Computed values

Formula	System	Method	Remark	NQCC C_Q for ¹⁷O [MHz]
low-density amorphous structure of InGaZnO4 at 5.53 grams per cubic centimetre	O atom (bonded to 2 In and 1 Ga; 3.95 Å from the defect) at an O vacancy (charge +2; the missing O was bonded to 3 In and 1 Zn; nearest metals In at 2.2 Å, In at 2.4 Å, In at 2.8 Å, In at 3.3 Å and Zn at 3.5 Å)	LAK on r2SCAN geometries	such values missed their lab check; a learned potential made the glass; includes a lasting rearrangement of the glass	4.64